Task: estimate the r2SCAN with half a core hole result for an O atom (of a hydroxyl; neighbours In at 2.23 Å (which has 5 O), In at 2.25 Å (5 O), In at 2.29 Å (6 O); H at 0.993 Å; 0.99 Å from the defect) at interstitial H (charge +1; as a hydroxyl; nearest metals Zn at 2.3 Å, In at 2.6 Å, In at 2.7 Å, In at 2.8 Å and In at 3.0 Å) in indium zinc oxide (amorphous, 2 In per 1 Zn) (1 eV broadening applied, energy calibrant: measured ZnO peak) (remark: such values missed their lab check; a learned potential made the glass).
Answer: rising-edge energy at 0.25 Mb in the O K-edge absorption spectrum 533.23 eV, centre of gravity of the oxygen K-edge X-ray absorption spectrum over 528–548 eV 540.04 eV, 1st peak energy in O K-XANES (of 2 peaks) 534.8 eV and O K-edge absorption peak energy (2nd of 2 peaks) 541.0 eV

Task: estimate the LAK with a full core hole on r2SCAN geometries result for an O atom (neighbours Ga at 1.84 Å (which has 4 O), Zn at 1.97 Å (4 O), In at 2.08 Å (6 O)) in amorphous InGaZnO4 (cooled at 270 K/ps) (defect-free, quenched sample 6, 1 eV broadening, energy scale calibrated to ZnO's measured peak) (remark: such values missed their lab check; a learned potential made the glass).
Answer: rising-edge energy at 0.25 Mb in the O K-edge absorption spectrum 531.69 eV, centre of gravity of the oxygen K-edge X-ray absorption spectrum over 528–548 eV 538.92 eV, 1st peak energy in O K-XANES (of 3 peaks) 533.6 eV, O K-edge absorption peak energy (2nd of 3 peaks) 538.1 eV and O K-edge absorption peak energy (3rd of 3 peaks) 544.1 eV